{"compound": "rutile-type TiO2 with 2 Ge substituted for Ti per 8 formula units", "system": "1 SQS cell, stress = 0", "method": "PBEsol", "remark": "not checked against measurements", "E_form from 0.75 rutile-type TiO2 + 0.25 rutile-type GeO2 [meV per formula unit]": 57.9}
{"compound": "V_O in a-In-Ga-Zn-O (In:Ga:Zn = 1:1:2)", "system": "realization no. 2 of the 162-atom cell", "method": "r²SCAN", "remark": "a learned potential made the glass; not checked against measurements", "long-range migration barrier from the lowest-energy site, charge state +2 [eV]": 1.35}
{"compound": "MgO (magnesium monoxide)", "space_group": "Fm-3m, #225", "system": "Ce replacing Mg, +2 charge state, 1 × 10²⁰ defects per cm³, excluding phonon scattering by free carriers", "method": "r2SCAN + T-matrix and Boltzmann transport", "remark": "this method missed its lab check on dopants that give free carriers; the defect's scattering is probably a little low", "mean phonon-defect scattering rate at 2 THz (force-constant perturbation only) [ns⁻¹]": 0.33, "mean phonon-defect scattering rate at 3 THz (force-constant perturbation only) [ns⁻¹]": 2.1, "mean phonon-defect scattering rate at 4 THz (force-constant perturbation only) [ns⁻¹]": 7.4, "mean phonon-defect scattering rate at 6 THz (force-constant perturbation only) [ns⁻¹]": 62, "mean phonon-defect scattering rate at 8 THz (force-constant perturbation only) [ns⁻¹]": 160, "mean phonon-defect scattering rate at 12 THz (force-constant perturbation only) [ns⁻¹]": 230}
{"compound": "gaseous CpH", "system": "name: cyclopentadiene", "method": "binary-encounter-Bethe (BEB) theory on Hartree-Fock orbitals with an ωB97M-V threshold", "remark": "not checked against measurements", "total electron-impact ionization cross section Q_ion(70 eV) [Å²]": 11.2, "total electron-impact ionization cross section Q_ion(100 eV) [Å²]": 10.9, "total electron-impact ionization cross section Q_ion(200 eV) [Å²]": 8.62, "total electron-impact ionization cross section Q_ion(500 eV) [Å²]": 5.04, "total electron-impact ionization cross section Q_ion(1000 eV) [Å²]": 3.05}
{"compound": "the reaction SiI* → I* + Si* on Ni-terminated δ-Ni2Si(100) (axes b < a < c)", "method": "RPBE//rev-vdW-DF2", "remark": "not checked against measurements; a bond is so stretched that an adsorbate may be little more than its pieces; the surface itself rearranges", "energy change of the surface reaction, each species adsorbed on its own [eV]": -0.66}
{"compound": "wurtzite ZnO with 66.7% Mg on the cation sublattice", "system": "fully relaxed, one Mg32Zn16O48 SQS, lowest unconstrained polarization switching pathway found for 48 f.u.", "method": "HSE06 on r2SCAN+rVV10 geometries", "computed energy gap (at the transition state) [eV]": 4.11}
{"compound": "amorphous Al2O3 surface bearing 7.2 OH groups per nm²", "system": "MoCl5 adsorbed on a full inhibitor layer of pyrrole (bound by pyrrole + OH* → C4H4N* + H2O; 2.7 per nm²), less one molecule per cell,, 1.11 nm² surface unit cell, gas-phase pressure of 10 Pa", "method": "transition-state theory on r2SCAN+rVV10", "remark": "not checked against measurements; one patch of a glass that a learned potential made; the slab has a lower form; with estimated vibrations", "log10 of the fractional coverage of physisorbed or chemisorbed intact molecules in equilibrium with the gas at 400 °C, not counting reactions": -0.5}
{"compound": "antipolar orthorhombic (Pbca) HfO2 doped with 6.25 cat.% Lu, charge-compensated by oxygen vacancies on 1.56% of the O sites", "system": "zero pressure, one Hf30Lu2O63 SQS", "method": "r²SCAN", "remark": "not checked against measurements", "computed energy gap (counting any defect levels) [eV]": 3.99}
{"compound": "wurtzite aluminium nitride", "space_group": "P6_3mc, #186", "system": "Ge replacing N, spin magnetic moments of 2 and 1 μB in charge states +1 and 0, respectively", "method": "DD-r2SCAN", "mass-weighted lattice relaxation ΔQ between the +1 and 0 charge states [amu^½ Å]": 1.70, "maximum atomic displacement between charge states +1 and 0 [Å]": 0.23}
{"compound": "boron substituting for aluminum at the 180-degree domain wall on (10-10) in wurtzite AlN", "system": "zigzag IDB*, +4% biaxial strain perpendicular to c, q = 0, 94 Å² of wall per defect, moving wall constrained to stay flat", "method": "HSE06 on r2SCAN+rVV10 geometries", "remark": "not checked against measurements; the path didn't fully converge", "activation energy for the domain wall to step through the defect (easier direction) [eV]": 1.891, "energy barrier for the domain wall to step through the defect in the harder direction [eV]": 1.922, "overall migration barrier of the domain wall past the defect in the easier direction [eV]": 2.036, "overall energy barrier for the domain wall to pass the defect, harder direction [eV]": 2.036}
{"compound": "GaN (gallium mononitride)", "space_group": "P6_3mc, #186", "system": "hexagonal wurtzite, stretched by the same strain along both axes in (11-20), thickness unconstrained", "method": "r²SCAN", "minimum phonon frequency over q-points commensurate with a small supercell at a biaxial strain of 8% (excluding acoustic modes at Γ, imaginary given as negative) [THz]": 3.04, "minimum phonon frequency over q-points commensurate with a small supercell at a biaxial strain of 12% (excluding acoustic modes at Γ, imaginary given as negative) [THz]": 2.92}
{"compound": "the gas-phase reaction Cu2Cl2 → 2 CuCl", "method": "r2SCAN-D4//PBE0-D3(BJ)", "remark": "not checked against measurements", "heat of dissociation at 298 K [kJ/mol]": 226.5}
{"compound": "fluorine substituting for oxygen in amorphous indium gallium zinc oxide (In:Ga:Zn = 4:1:1)", "system": "average over sites, Fermi energy at the conduction band bottom, with respect to ½F2 and ½O2", "method": "HSE06", "remark": "a learned potential made the glass; not checked against measurements; some sites trap no further electrons", "formation energy in charge state +1 [eV]": -1.33}
{"compound": "decomposition of adsorbed Rh(PF3)3 to adsorbed Rh(PF3)2 and adsorbed PF3 on the Rh(111) surface", "method": "harmonic transition-state theory on r2SCAN+rVV10//rev-vdW-DF2", "remark": "the same calculation in rev-vdW-DF2 missed its lab check on barriers; the path may not begin at the reactant's pose; no saddle, as the path falls straight to the products; the slab's lower magnetic state isn't used", "lg(k_rev/s⁻¹) at 300 °C, site-normalised, unit coverages": 10.6}
{"compound": "gaseous SiH(CH3)3", "method": "PBE0-D3(BJ)", "d(C-H) [Å]": 1.09, "d(Si-C) [Å]": 1.87, "d(Si-H) [Å]": 1.49}
{"compound": "one Ti atom on free-standing graphene with a four-atom hole (one C and its three neighbours) whose 6 rim atoms each carry one H", "system": "at its deepest site", "method": "r2SCAN+rVV10", "atom–sheet distance, measured from the sheet's mid-plane [Å]": 0.43, "q_Bader(Ti) [e]": 1.23, "Hirshfeld atomic spin moment, Ti [Bohr magnetons]": 1.83, "total magnetization [Bohr magnetons]": 2, "distance of closest approach between Ti and C atoms [Å]": 2.19}
{"compound": "a vacancy of B beside an adatom of H in free-standing monolayer h-BN", "method": "HSE06", "remark": "an unsure charge correction; a charge is only barely stable; such values missed their lab check", "transition level ε(-1/-2) measured from the VBM [eV]": 5.66, "ε(-1/-2) − E_vac [eV]": -0.91}
{"compound": "MoO2Cl2 adsorbate on Mo(111)", "method": "RPBE//rev-vdW-DF2", "remark": "the same calculation in rev-vdW-DF2 missed its lab check on binding energies; some starts fell apart, so it may be short-lived", "harmonic Gibbs free energy of adsorption at 10 Pa and 200 °C [eV]": -2.79, "harmonic Gibbs free energy of adsorption at 10 Pa and 300 °C [eV]": -2.50, "harmonic Gibbs free energy of adsorption at 10 Pa and 400 °C [eV]": -2.21}
{"compound": "ZnO", "space_group": "P63mc", "system": "wurtzite structure, in shear on (10-10) along [-12-10], other stresses relaxed", "method": "RPBE", "true shear stress τ at γ = 21% [GPa]": 6.99, "true shear stress τ at γ = 24.5% [GPa]": 7.42, "true shear stress τ at γ = 26.2% [GPa]": 7.46, "true shear stress τ at γ = 28% [GPa]": 7.42, "true shear stress τ at γ = 29.8% [GPa]": 7.21, "true shear stress τ at γ = 31.5% [GPa]": 6.83}
{"compound": "La–Ge co-doped polar o-phase Hf0.5Zr0.5O2 (Pca2_1) with La on 6.25% and Ge on 3.12% of cation sites, compensated by vacancies on 1.56% of O sites", "system": "zero pressure, one Zr15Hf14La2GeO63 SQS", "method": "PBEsol", "remark": "not checked against measurements", "average high-frequency dielectric constant ε∞": 5.24}
{"compound": "dissociative (e,2e) ionization of gas-phase Cu(C2H4) to C2H4⁺ and neutral Cu", "method": "PBE0-D3(BJ)//ωB97X-D3(BJ)", "remark": "not checked against measurements", "thermodynamic threshold (T = 0 K) [eV]": 10.45}
{"compound": "anatase titanium(IV) oxide", "space_group": "I4_1/amd, #141", "system": "In replacing Ti", "method": "DD-RSH-CAM", "remark": "this method missed its lab check on levels", "zero-phonon line energy E_ZPL for capture of an electron by the defect with charge 0 [eV]": 2.93, "relaxation energy E_rel (electron capture, initial charge 0) [eV]": 1.49, "average phonon energy for electron capture in charge state 0 [meV]": 59, "Huang–Rhys factor (lower bound) for electron capture in the 0 charge state": 25.4, "classical barrier for electron capture by multiphonon emission at a center of charge 0 [eV]": 0.35, "free-to-bound emission peak (radiative electron capture, initial q = 0) [eV]": 1.44}
{"compound": "O dangling bond (one Si back-bond) near the a-SiO2/1L-MoS2 interface", "system": "0.5 Å into the amorphous SiO2 from interface 1, Fermi level at the VBM of monolayer MoS2, against H2 molecules", "method": "r2SCAN+rVV10", "remark": "one site in one model; includes a wider rearrangement of the stack; not converged with the cell's size; not checked against measurements", "E^f (q = +1), H-passivated site as reference [eV]": 1.90, "E^f (q = 0), H-passivated site as reference [eV]": 2.69}
{"compound": "first intermediate in the aqueous cleavage of the Si-N bond of Si(OSiH3)3-NHSiH3 (a cluster model of silicon oxynitride) by water", "system": "3 further explicit waters, in pure water, associative path; at this point: adduct", "method": "B3LYP-D4/C-PCM", "Si(central)–N(leaving) bond length [Å]": 1.735}